First-principles data

r²SCAN gives beryllium tetrafluoroborate [P4/ncc] a mass density of 2.21 g/cm³, an E_hull (compound itself excluded from the hull) of 33 meV per atom and a cohesion energy of 5.21 eV/atom. r²SCAN predicts that CoReSi [Imma] has a mass density of 13.07 g/cm³, a cohesion energy of 5.90 eV/atom and a DOS at EF of 0.501 per eV per atom. GGA-PBE predicts that TiGdN2 [R-3m] has a mass density of 8.01 g/cm³, an E_hull (compound itself excluded from the hull) of 106 meV per atom, a cohesion energy of 6.41 eV/atom and a DOS at EF of 0.34 per eV per atom. r²SCAN+rVV10 predicts that LuSbTe [P4/nmm] has a mass density of 8.79 g/cm³, an E_hull (compound itself excluded from the hull) of 6 meV per atom, a cohesion energy of 4.43 eV/atom and a DOS at EF of 0.16 per eV per atom. r²SCAN+U gives KMoF6 [Immm] a mass density of 2.22 g/cm³ and an E_hull (compound itself excluded from the hull) of 20 meV per atom. r²SCAN predicts that CoNiSe2 [P-4m2] has a mass density of 5.94 g/cm³, an E_hull (compound itself excluded from the hull) of 62 meV per atom, a cohesion energy of 3.88 eV/atom and a DOS at EF of 0.53 per eV per atom. GGA-PBE gives Bi2Ba4O9 [P321] a mass density of 6.65 g/cm³, an E_hull (compound itself excluded from the hull) of 0 meV per atom and a cohesion energy of 4.64 eV/atom. r²SCAN+U gives manganese(III) arsenate [C2/c] a mass density of 4.54 g/cm³. r²SCAN+rVV10 predicts that rock salt lead selenide has a mass density of 8.21 g/cm³, an E_hull (compound itself excluded from the hull) of -358 meV per atom and a cohesion energy of 3.57 eV/atom. In the lab, it shows a density of 8.15 g/cm³ (300 K) and a cohesive energy of 523 kJ/mol, or 2.71 eV per atom (heats of formation). r²SCAN predicts that monoclinic magnesium tungstate has a mass density of 6.89 g/cm³, an E_hull (compound itself excluded from the hull) of -116 meV per atom and a cohesion energy of 6.16 eV/atom. In experiments on it, the density is 6.89 g/cm³. r²SCAN gives Ni4Sb [I4/m] a mass density of 9.78 g/cm³, an E_hull (compound itself excluded from the hull) of 52 meV per atom, a cohesion energy of 4.28 eV/atom and a DOS at EF of 0.79 per eV per atom. r²SCAN+rVV10 predicts that icosahedral boron arsenide (B6As) has a mass density of 3.61 g/cm³, an E_hull (compound itself excluded from the hull) of -177 meV per atom and a cohesion energy of 6.05 eV/atom. Experimentally, it has a density of 3.58 g/cm³ (rhombohedral). GGA-PBE gives Co2KSe2 [I4/mmm] a mass density of 5.19 g/cm³, a cohesion energy of 3.70 eV/atom and a DOS at EF of 0.74 per eV per atom. r²SCAN predicts that aluminum phosphate [P63] has a mass density of 2.09 g/cm³, an E_hull (compound itself excluded from the hull) of 13 meV per atom and a cohesion energy of 5.90 eV/atom. Experimentally, AlPO4 (phase not stated) has a density of 2.57 g/cm³ (single crystal). GGA-PBE gives CoMg2NaH4 [I-42m] a mass density of 2.67 g/cm³, an E_hull (compound itself excluded from the hull) of 128 meV per atom and a cohesion energy of 2.36 eV/atom. r²SCAN+U gives V2LiO4 [P21] a mass density of 3.93 g/cm³. r²SCAN predicts that Ni2ZnF6 [P42/mnm] has a mass density of 4.89 g/cm³, an E_hull (compound itself excluded from the hull) of 2 meV per atom and a cohesion energy of 4.15 eV/atom. GGA-PBE gives Cr2CN [P-6m2] a mass density of 6.64 g/cm³, an E_hull (compound itself excluded from the hull) of -19 meV per atom, a cohesion energy of 5.67 eV/atom and a DOS at EF of 0.63 per eV per atom. r²SCAN gives Co2YB2C [I4/mmm] a mass density of 6.20 g/cm³, an E_hull (compound itself excluded from the hull) of 30 meV per atom, a cohesion energy of 6.02 eV/atom and a DOS at EF of 0.40 per eV per atom. r²SCAN gives NaKO [P63/mmc] a mass density of 2.58 g/cm³, an E_hull (compound itself excluded from the hull) of 63 meV per atom and a cohesion energy of 2.79 eV/atom. r²SCAN gives K2CuMnF6 [I4/mmm] a mass density of 3.78 g/cm³, an E_hull (compound itself excluded from the hull) of -2 meV per atom and a cohesion energy of 4.12 eV/atom. r²SCAN gives RuSr2H4 [I4/mmm] a mass density of 4.43 g/cm³, an E_hull (compound itself excluded from the hull) of 71 meV per atom and a cohesion energy of 3.28 eV/atom. GGA-PBE gives Bi2PrCs [R-3m] a mass density of 6.45 g/cm³, an E_hull (compound itself excluded from the hull) of 278 meV per atom and a DOS at EF of 0.90 per eV per atom. r²SCAN predicts that MgSrC4 [R32] has a mass density of 2.40 g/cm³, an E_hull (compound itself excluded from the hull) of 197 meV per atom and a cohesion energy of 5.55 eV/atom. r²SCAN predicts that Fe4Sr2O7N [Cc] has a mass density of 4.46 g/cm³, an E_hull (compound itself excluded from the hull) of 106 meV per atom and a cohesion energy of 5.21 eV/atom. r²SCAN+rVV10 gives TiHfN2Cl2 [Pmm2] a mass density of 5.03 g/cm³, an E_hull (compound itself excluded from the hull) of 49 meV per atom and a cohesion energy of 5.96 eV/atom. GGA-PBE gives AgSbF6 [Fm-3m] a mass density of 3.35 g/cm³, an E_hull (compound itself excluded from the hull) of -54 meV per atom and a cohesion energy of 3.53 eV/atom. Measurements on AgSbF6 (KSbF6 type, cubic, Ia-3) find a density of 4.75 g/cm³ (pycnometry). r²SCAN predicts that ReFeLa2N5 [P4/mmm] has a mass density of 8.47 g/cm³, an E_hull (compound itself excluded from the hull) of 22 meV per atom, a cohesion energy of 5.81 eV/atom and a DOS at EF of 0.17 per eV per atom. r²SCAN predicts that Be2PtRu [Fm-3m] has a mass density of 11.96 g/cm³, a cohesion energy of 5.42 eV/atom and a DOS at EF of 0.65 per eV per atom. r²SCAN+U predicts that Fe5NiLi3F18 [P321] has a mass density of 3.85 g/cm³. r²SCAN+rVV10 gives Cu2Zn3(SO4)2(OH)6·4H2O [P-1] a mass density of 3.28 g/cm³, an E_hull (compound itself excluded from the hull) of 2 meV per atom and a cohesion energy of 3.91 eV/atom. r²SCAN+U predicts that Mn4NaO8 [P41] has a mass density of 4.38 g/cm³ and an E_hull (compound itself excluded from the hull) of 11 meV per atom.